{"formula": "Ta", "sg": "Im-3m", "case": "Zn on Ta's site at the top of the slip by 1/2[1-11] on (110)", "xc": "PBEsol on r2SCAN geometries", "remark": "not checked against measurements", "segregation energy at the site closest to the fault plane (negative = bound) [eV]": -0.109}
{"formula": "aqueous-phase [Fe(C6H5O2)(H2O)4]+", "case": "octahedral, quintet, ligand bound by 1 phenolic O and 1 phenolic OH, protonated at coordinated phenolic O; ligand, in any protonation state: catecholate", "xc": "B3LYP-D4/C-PCM with no outer waters", "computed Fe–O(phenol) bond length [angstrom]": 1.978, "bond length from Fe to the ligand's phenolic OH [Å]": 2.289, "shortest Fe–O(water) distance [angstrom]": 2.154, "largest Fe–Ow bond distance [angstrom]": 2.202}